First-principles data

We ran r2SCAN+rVV10 on a Zn adatom on Mg(0001) and found that its distance to the nearest Mg atom (at the easiest hop's saddle) is 2.65 Å, its height above the clean surface's outermost atom (at the easiest hop's saddle) is 1.76 Å and its magnitude of its Hirshfeld spin moment (at the easiest hop's saddle) is 0.00 μB.